Computed values

crystal & symmetry & functional & result \\
\hline
monoclinic Y$_6$Si$_2$SbSe$_3$ & C2/m & r2SCAN+rVV10 & abs. cross section per particle volume (small sphere in water, 400–700 nm) 15 μm²/μm³; abs. cross section per particle volume (small sphere in water, 700–1350 nm) 5.5 μm²/μm³ \\
orthorhombic FrCuPaSe$_3$ & Cmcm & r2SCAN+rVV10 & DOS effective mass m$_d$* of the conduction band 11 mₑ; effective density of states for electrons at T = 300 K 9.7e+20 cm^-3; energy of the next same-spin conduction band above the lowest conduction band 0.00 eV; effective hole mass for density of states calculations 23 mₑ; effective valence band density of states (300 K) 2.7e+21 cm^-3; VB1–VB2 splitting in the spin channel of the VBM 0.00 eV \\
tetragonal Cs$_2$RbPa$_2$O$_7$ & I4/mmm & r²SCAN & plasma frequency 1.56 eV; Fermi-surface rms average of v$_F$ 1.95 ×10⁵ m/s; interconnect figure of merit ρλ 42.5 ×10⁻¹⁶ Ω m²; smallest intraband plasma frequency 0.67 eV; maximum plasma frequency 1.85 eV; best-axis ρλ 30.8 ×10⁻¹⁶ Ω m² \\
monoclinic Y$_3$Ti$_3$O$_8$Se$_2$ & P2$_1$/m & HSE & calculated minimum direct band gap 1.62 eV \\
trigonal Pt$_7$Cu$_2$ & P$\bar{3}$1m & r²SCAN & lightness (L*) 88; color coordinate a* 1; CIELAB yellow-blue coordinate b* 4; C* 4 \\
monoclinic TiH$_2$Te$_2$ & C2/m & r2SCAN+rVV10 & volume 23.0 Å³ per atom \\
monoclinic Ti$_4$Au$_3$Sn$_2$ & C2/m & r²SCAN & density of states at the Fermi level 0.33 per eV per atom \\
Ta4WRu3 & I4/mmm & r²SCAN & Im ε$_{inter}$ at ħω = 3 eV 29; Im ε$_{inter}$ at ħω = 5 eV 14 \\
monoclinic MgTi$_2$S$_4$ & C2/m & r²SCAN & Ti 3d partial density of states at the Fermi level per eV per Ti atom 0.72; S 3p partial density of states at the Fermi level per eV per S atom 0.059 \\
orthorhombic La$_5$Y$_3$O$_{12}$ & I2$_1$2$_1$2$_1$ & r2SCAN shifted to the HSE06 gap & n (E ∥ a, λ = 589 nm) 1.97; index of refraction along b at a wavelength of 589 nm 1.96; refractive index n$_c$ at 589 nm 1.96 \\
tetragonal TiAl$_2$Ge & I4/mmm & r²SCAN & incompressibility 119 GPa \\
K5BrCl4 & C2/m & r2SCAN+rVV10 & mean atoms-in-molecules (AIM) charge on K 0.85 e; mean atoms-in-molecules (AIM) charge on Br -0.83 e; mean atoms-in-molecules (AIM) charge on Cl -0.85 e \\